Calculated properties

Crystal; Space group; Functional; Result
Sc8GaS4; I4/m; r²SCAN; "bare intraband plasma frequency ħω_p 2.01 eV; smallest principal value of unscreened ħω_p 1.80 eV; lowest plasmon energy 16.91 eV; plasmonic figure of merit −ε′/ε″ at 633 nm 0.00; opaque-surface solar absorptance α_sol 49 %; luminous transmittance T_lum for a 10 nm thin film 37 %"
WMo2Te4Se2; P3m1; r2SCAN+rVV10; "band-gap shift per unit pressure 37.9 meV/GPa; calculated band gap volume deformation potential -1.20 eV; calculated slope of the minimum direct gap vs. ln(V/V0) -1.20 eV; K 31.6 GPa"
Ba8CuGa2; C2/m; r²SCAN; "principal EFG component Vzz at the Cu site 2.35 ×10²¹ V/m²; copper electric field gradient (EFG) asymmetry parameter 0.41; unsigned quadrupole coupling constant (QCC) of Cu 12.5 MHz; highest Cu NQR frequency 6.41 MHz; principal EFG component Vzz at the Ga site -3.98 ×10²¹ V/m²; gallium electric field gradient (EFG) asymmetry parameter 0.79"
Ba2Sb3; Immm; r2SCAN+rVV10; "per-atom electron population of the occupied Ba(5p) states 6.0; DOS-weighted average of E − EF over occupied Ba 5p states -13.74 eV; per-atom electron population of the occupied Sb(5s) states 1.8; DOS-weighted average of E − EF over occupied Sb 5s states -8.88 eV; per-atom electron population of the occupied Sb(5p) states 4.0; DOS-weighted average of E − EF over occupied Sb 5p states -2.17 eV"
UPd5Al2; I4/mmm; r²SCAN; average interband ε₂ between 800 and 2500 nm 26
Hf4CuC3; P6_3/mmc; r²SCAN; "plasma energy 3.10 eV; square root of the mean-square Fermi velocity 3.60 ×10⁵ m/s; product of resistivity and mean free path 19.8 ×10⁻¹⁶ Ω m²; lowest plasma frequency ωp 2.85 eV; Drude plasma energy (maximum over directions) 3.22 eV; ρ0λ along the best axis 18.0 ×10⁻¹⁶ Ω m²"
Ba2InNpS6; P2_1/c; r2SCAN+rVV10; atomic volume 26.0 A^3/atom
YTa2Si2; I4/mmm; r²SCAN; average interband ε₂ between 800 and 2500 nm 20
Bi3O4F; C2; r²SCAN; "principal EFG component Vzz at the F site 2.97 ×10²¹ V/m²; fluorine electric field gradient (EFG) asymmetry parameter 0.73"
Y6PtO12; R-3; r²SCAN; "per-atom electron population of the occupied Y(4d) states 1.2; DOS-weighted average of E − EF over occupied Y 4d states -2.47 eV; per-atom electron population of the occupied Pt(5d) states 7.1; DOS-weighted average of E − EF over occupied Pt 5d states -4.96 eV; per-atom electron population of the occupied O(2p) states 4.9; DOS-weighted average of E − EF over occupied O 2p states -2.03 eV"
La4Bi2AsS; Imma; r2SCAN+rVV10; "lanthanum 5d density of states at the Fermi energy per eV per lanthanum atom 0.52; lanthanum 4f density of states at the Fermi energy per eV per lanthanum atom 0.082; bismuth 6s density of states at the Fermi energy per eV per bismuth atom 0.001; bismuth 6p density of states at the Fermi energy per eV per bismuth atom 0.11; arsenic 4s density of states at the Fermi energy per eV per arsenic atom 0.003; arsenic 4p density of states at the Fermi energy per eV per arsenic atom 0.074"
CaLaPd2; Fm-3m; r²SCAN; "per-atom electron population of the occupied La(5d) states 2.3; DOS-weighted average of E − EF over occupied La 5d states -2.31 eV; per-atom electron population of the occupied La(4f) states 0.2; DOS-weighted average of E − EF over occupied La 4f states -2.42 eV; per-atom electron population of the occupied Pd(4d) states 9.4; DOS-weighted average of E − EF over occupied Pd 4d states -3.06 eV"
Hf2CoAl8; P4/mmm; r²SCAN; "shear modulus G 81.4 GPa; elastic modulus 199 GPa; Poisson's ratio σ 0.22; density 5.92 g/cm3; K 120 GPa; universal anisotropy index A^U 0.02"
K2Sn2Si2O7; P-3m1; r²SCAN; "closest Si–O contact distance 1.63 Å; closest Sn–O contact distance 2.08 Å; closest K–O contact distance 2.88 Å"
Sr3N2; R-3; r²SCAN; "interband imaginary permittivity ε″ at 3 eV 4.2; interband imaginary permittivity ε″ at 5 eV 2.6"
GdLuCu2Ge2; P3m1; r²SCAN; "per-atom electron population of the occupied Ge(4p) states 3.3; DOS-weighted average of E − EF over occupied Ge 4p states -2.94 eV"